- orthorhombic RbCsO₂ (C222₁, No. 20): MACE-MPA-0 (machine-learned potential) modulus of rigidity (Hill average) 6.43 GPa, aggregate Young's modulus Y (VRH) 17.47 GPa, highest Γ-point phonon frequency of the simulation cell 753.7 cm⁻¹, enthalpy of mixing ΔH_mix from the Cmce end members CsO and RbO 12.04 meV per atom, VRH Poisson's ratio 0.358, vL (polycrystal) 2.714 km s⁻¹
- monoclinic Ag₂CaSiSTe₃ (Cm, No. 8): MACE-MPA-0 (machine-learned potential) modulus of rigidity (Hill average) 7.62 GPa, aggregate Young's modulus Y (VRH) 21.09 GPa, VRH Poisson's ratio 0.383, vL (polycrystal) 2.906 km s⁻¹, polycrystalline transverse sound velocity 1.264 km s⁻¹, θD^el 136.2 K
- orthorhombic NiNbHf (Ima2, No. 46): SevenNet-0 (machine-learned potential) modulus of rigidity (Hill average) 26.73 GPa, aggregate Young's modulus Y (VRH) 75.97 GPa, VRH Poisson's ratio 0.421, vL (polycrystal) 4.252 km s⁻¹, polycrystalline transverse sound velocity 1.570 km s⁻¹, θD^el 207.0 K
- tetragonal AgYOSe (P4/nmm, No. 129): MACE-MPA-0 (machine-learned potential) modulus of rigidity (Hill average) 23.68 GPa, aggregate Young's modulus Y (VRH) 63.10 GPa, elastic stiffness c11 123.7 GPa, elastic stiffness c12 48.64 GPa, elastic stiffness c13 38.78 GPa, elastic stiffness c33 80.30 GPa
- trigonal W₂HfC₃ (P3̄m1, No. 164): SevenNet-l3i5 (machine-learned potential) modulus of rigidity (Hill average) 85.94 GPa, aggregate Young's modulus Y (VRH) 236.9 GPa, elastic stiffness c11 464.6 GPa, elastic stiffness c12 256.4 GPa, elastic stiffness c13 269.2 GPa, elastic stiffness c33 404.9 GPa
- orthorhombic ZrHfAs₂S₂ (Imm2, No. 44): PET-MAD-S 1.6 (machine-learned potential) modulus of rigidity (Hill average) 56.86 GPa, aggregate Young's modulus Y (VRH) 143.0 GPa, VRH Poisson's ratio 0.258, vL (polycrystal) 5.009 km s⁻¹, polycrystalline transverse sound velocity 2.862 km s⁻¹, θD^el 353.1 K
- tetragonal GaK₂H₅ (P4/mmm, No. 123): SevenNet-0 (machine-learned potential) modulus of rigidity (Hill average) 12.57 GPa, aggregate Young's modulus Y (VRH) 30.93 GPa, elastic stiffness c11 31.44 GPa, elastic stiffness c12 7.16 GPa, elastic stiffness c13 11.28 GPa, elastic stiffness c33 58.93 GPa
- tetragonal Cu₃ZrSc₂ (P4/mmm, No. 123): MACE-MPA-0 (machine-learned potential) modulus of rigidity (Hill average) 40.27 GPa, aggregate Young's modulus Y (VRH) 104.8 GPa, elastic stiffness c11 126.3 GPa, elastic stiffness c12 64.46 GPa, elastic stiffness c13 69.59 GPa, elastic stiffness c33 135.8 GPa
- orthorhombic Al₃InSb₂Bi₂ (Fmm2, No. 42): PBEsol modulus of rigidity (Hill average) 22.75 GPa, aggregate Young's modulus Y (VRH) 58.36 GPa, highest Γ-point phonon frequency of the simulation cell 308.8 cm⁻¹, enthalpy of mixing ΔH_mix from the P4̄m2 end members In₂SbBi and Al₂SbBi 3.246 meV per atom, VRH Poisson's ratio 0.283, vL (polycrystal) 3.663 km s⁻¹
- cubic Co₄RhTa (F4̄3m, No. 216): MACE-MPA-0 (machine-learned potential) modulus of rigidity (Hill average) 95.61 GPa, aggregate Young's modulus Y (VRH) 253.2 GPa, elastic stiffness c11 364.2 GPa, elastic stiffness c12 177.9 GPa, elastic stiffness c44 97.30 GPa, VRH Poisson's ratio 0.324
- trigonal Al₉CuTi₂ (P3̄m1, No. 164): EAM (force field) modulus of rigidity (Hill average) 29.10 GPa, aggregate Young's modulus Y (VRH) 76.79 GPa, elastic stiffness c11 113.6 GPa, elastic stiffness c12 51.26 GPa, elastic stiffness c13 46.68 GPa, elastic stiffness c33 120.7 GPa
- orthorhombic indium vanadate: r2SCAN modulus of rigidity (Hill average) 45.73 GPa, aggregate Young's modulus Y (VRH) 116.9 GPa, VRH Poisson's ratio 0.278, vL (polycrystal) 5.645 km s⁻¹, polycrystalline transverse sound velocity 3.128 km s⁻¹
- trigonal Cs₃HF₂ (P3̄m1, No. 164): PET-MAD-S 1.6 (machine-learned potential) modulus of rigidity (Hill average) 10.05 GPa, aggregate Young's modulus Y (VRH) 25.39 GPa, elastic stiffness c11 30.52 GPa, elastic stiffness c12 9.67 GPa, elastic stiffness c13 13.61 GPa, elastic stiffness c33 25.73 GPa
- AlSc2In (P4/mmm): PET-OMat-S (machine-learned potential) modulus of rigidity (Hill average) 31.35 GPa, aggregate Young's modulus Y (VRH) 81.44 GPa, elastic stiffness c11 117.3 GPa, elastic stiffness c12 16.79 GPa, elastic stiffness c13 65.34 GPa, elastic stiffness c33 81.73 GPa
- cubic CuPtTiMg (F4̄3m, No. 216): PET-OMat-S (machine-learned potential) modulus of rigidity (Hill average) 42.65 GPa, aggregate Young's modulus Y (VRH) 115.0 GPa, elastic stiffness c11 150.8 GPa, elastic stiffness c12 114.3 GPa, elastic stiffness c44 74.38 GPa, VRH Poisson's ratio 0.348
- orthorhombic ZnAl₂Mo₃V₆ (Immm, No. 71): MACE-MPA-0 (machine-learned potential) modulus of rigidity (Hill average) 63.42 GPa, aggregate Young's modulus Y (VRH) 170.5 GPa, highest Γ-point phonon frequency of the simulation cell 330.2 cm⁻¹, enthalpy of mixing ΔH_mix from the Fm3̄m end members V₂MoAl and V₂MoZn -2.121 meV per atom, VRH Poisson's ratio 0.344, vL (polycrystal) 6.171 km s⁻¹
- orthorhombic Al₃GaN₃P (Amm2, No. 38): PBEsol modulus of rigidity (Hill average) 80.25 GPa, aggregate Young's modulus Y (VRH) 204.3 GPa, VRH Poisson's ratio 0.273, hardness (Vickers, empirical estimate) 12.12 GPa, vL (polycrystal) 8.400 km s⁻¹, polycrystalline transverse sound velocity 4.696 km s⁻¹
- rhombohedral GaCuPdBa (R3m, No. 160): PET-MAD-S 1.6 (machine-learned potential) modulus of rigidity (Hill average) 18.85 GPa, aggregate Young's modulus Y (VRH) 50.81 GPa, elastic stiffness c11 108.3 GPa, elastic stiffness c12 53.34 GPa, elastic stiffness c13 34.62 GPa, elastic stiffness c33 63.78 GPa
- YNi3Cu2 (P6/mmm): MACE-MPA-0 (machine-learned potential) modulus of rigidity (Hill average) 62.32 GPa, aggregate Young's modulus Y (VRH) 160.1 GPa, elastic stiffness c11 202.8 GPa, elastic stiffness c12 85.89 GPa, elastic stiffness c13 72.34 GPa, elastic stiffness c33 247.2 GPa
- rhombohedral InTlNa₂F₆ (R3, No. 146): SevenNet-0 (machine-learned potential) modulus of rigidity (Hill average) 11.86 GPa, aggregate Young's modulus Y (VRH) 31.27 GPa, elastic stiffness c11 50.23 GPa, elastic stiffness c12 24.00 GPa, elastic stiffness c13 19.24 GPa, elastic stiffness c33 36.94 GPa
- rhombohedral Ag₄CaP₂ (R3̄m, No. 166): MACE-MPA-0 (machine-learned potential) modulus of rigidity (Hill average) 18.50 GPa, aggregate Young's modulus Y (VRH) 50.70 GPa, elastic stiffness c11 112.3 GPa, elastic stiffness c12 75.32 GPa, elastic stiffness c13 36.23 GPa, elastic stiffness c33 84.92 GPa
- tetragonal AlMoNbW (P4mm, No. 99): MACE-MPA-0 (machine-learned potential) modulus of rigidity (Hill average) 63.93 GPa, aggregate Young's modulus Y (VRH) 173.6 GPa, elastic stiffness c11 304.3 GPa, elastic stiffness c12 171.1 GPa, elastic stiffness c13 159.5 GPa, elastic stiffness c33 253.7 GPa
- trigonal ZnMg₃Ge₂O₈ (P3̄m1, No. 164): PBEsol modulus of rigidity (Hill average) 46.08 GPa, aggregate Young's modulus Y (VRH) 122.5 GPa, elastic stiffness c11 162.4 GPa, elastic stiffness c12 97.27 GPa, elastic stiffness c13 64.81 GPa
- trigonal Pd₂LaCaSb₂ (P3̄m1, No. 164): PET-OMat-S (machine-learned potential) modulus of rigidity (Hill average) 23.76 GPa, aggregate Young's modulus Y (VRH) 63.32 GPa, elastic stiffness c11 136.2 GPa, elastic stiffness c12 91.01 GPa, elastic stiffness c13 37.45 GPa, elastic stiffness c33 56.08 GPa
- tetragonal AlCoMn (P4/nmm, No. 129): HSE06 (remark: doubtful) modulus of rigidity (Hill average) 48.44 GPa, aggregate Young's modulus Y (VRH) 119.7 GPa, elastic stiffness c11 166.3 GPa, elastic stiffness c12 44.37 GPa, elastic stiffness c13 64.56 GPa, elastic stiffness c33 68.35 GPa
- Sc3YAl2N6 (P-3m1): PET-OMAD-S (machine-learned potential) modulus of rigidity (Hill average) 127.3 GPa, aggregate Young's modulus Y (VRH) 315.9 GPa, elastic stiffness c11 377.3 GPa, elastic stiffness c12 126.6 GPa, elastic stiffness c13 97.62 GPa, elastic stiffness c33 432.2 GPa
- orthorhombic In₂Ga₃P₄Sb (Imm2, No. 44): PBEsol modulus of rigidity (Hill average) 36.59 GPa, aggregate Young's modulus Y (VRH) 93.23 GPa, VRH Poisson's ratio 0.274, hardness (Vickers, empirical estimate) 5.525 GPa, vL (polycrystal) 4.952 km s⁻¹, polycrystalline transverse sound velocity 2.763 km s⁻¹
- monoclinic PtPdTa₁₀ (C2/m, No. 12): PET-OMAD-S (machine-learned potential) modulus of rigidity (Hill average) 60.74 GPa, aggregate Young's modulus Y (VRH) 165.5 GPa, highest Γ-point phonon frequency of the simulation cell 182.4 cm⁻¹, VRH Poisson's ratio 0.362, vL (polycrystal) 4.059 km s⁻¹, polycrystalline transverse sound velocity 1.885 km s⁻¹
- tetragonal ScTiCu₄GeAl (P4/mmm, No. 123): PET-OMAD-S (machine-learned potential) modulus of rigidity (Hill average) 34.34 GPa, aggregate Young's modulus Y (VRH) 93.91 GPa, elastic stiffness c11 188.4 GPa, elastic stiffness c12 64.72 GPa, elastic stiffness c13 111.1 GPa, elastic stiffness c33 121.3 GPa
- rhombohedral Ca₃SrN₂F₂ (R3̄m, No. 166): HSE06 modulus of rigidity (Hill average) 44.43 GPa, aggregate Young's modulus Y (VRH) 109.7 GPa, highest Γ-point phonon frequency of the simulation cell 519.6 cm⁻¹, enthalpy of mixing ΔH_mix from the Fd3̄m end members Sr₂NF and Ca₂NF 20.88 meV per atom, VRH Poisson's ratio 0.234, vL (polycrystal) 6.091 km s⁻¹
- tetragonal Cd₄SSeTe₂ (I4̄2m, No. 121): PET-MAD-S 1.6 (machine-learned potential) modulus of rigidity (Hill average) 13.45 GPa, aggregate Young's modulus Y (VRH) 36.62 GPa, elastic stiffness c11 54.15 GPa, elastic stiffness c12 38.80 GPa, elastic stiffness c13 38.83 GPa, elastic stiffness c33 55.54 GPa
- monoclinic Bi₃SbTe₄S₂ (Pm, No. 6): MACE-MPA-0+D3(BJ) (machine-learned potential) modulus of rigidity (Hill average) 18.63 GPa, aggregate Young's modulus Y (VRH) 47.25 GPa, highest Γ-point phonon frequency of the simulation cell 223.6 cm⁻¹, enthalpy of mixing ΔH_mix from the R3̄m end members Bi₂Te₂S and Sb₂Te₂S 0.900 meV per atom, VRH Poisson's ratio 0.268